At the r2SCAN meta-GGA level, Pt3Ta(010) surface in Pmmn shows a WF of 5.08 eV.
At the Boltzmann equation in PET-MAD, on a structure that the potential relaxed and DFT didn't level, SiSeS in I-42d (temperature: 300) shows a wave-like tunneling fraction of κ_L at 300 K from the Boltzmann transport equation with a machine learning potential of 6.00 %, a four-phonon scattering fraction for heat-carrying phonons at 300 K (BTE, MLIP) of 17.0 %, a phonon mean free path at 50% cumulative lattice thermal conductivity at 300 K (BTE, machine-learning potential) of 47.6 nm, an aa component of the lattice thermal conductivity tensor at 300 K (phonon Boltzmann equation, ML interatomic potential) of 1.31 W/m·K, a b-axis lattice thermal conductivity at 300 K (machine-learned interatomic potential, phonon BTE) of 1.31 W/m·K and a c-axis lattice thermal conductivity at 300 K from the Boltzmann transport equation with a machine-learned potential of 1.20 W/m·K.
At the r2SCAN+rVV10 level, Li4ZnP2 in R3m shows a r²SCAN fraction of the positive part of CTE(300 K) compensated by modes with γ_i < 0 of 0.00 % and an Eα² at 300 K (Young's modulus E, mean linear CTE α from dispersion-corrected r2SCAN) of 74.8 J/(m³ K²).
At the HSE06+D3 level, Bi6Sb3As in R3m shows a density of 9.25 g cm⁻³.